Computed values

As measured, undoped SrTiO3 (Pm-3m) has a band gap of 3.2 eV (bulk). HSE06 predicts that the neutral V$_{Ti}$ defect (site 1 of 2) in hexagonal strontium titanate (SrTiO$_{3}$) in P6$_{3}$/mmc, #194 (periodic cell with 30 atoms) has a theoretical largest energy gap near the Fermi level of 3.041 eV, a theoretical energy gap between occupied and unoccupied states of 0.000 eV and a maximum spin magnetic moment on a single atom of 0.487 Bohr magnetons.
PET-MAD-S 1.6 (machine-learned potential) predicts that the neutral Hf$_{In}$ defect in hafnium indium carbide MAX phase in P6$_{3}$/mmc, #194 (32-atom host supercell, chemical potentials taken from the elemental phases) has a defect formation enthalpy ΔH$_{f}$ of 1.45 eV.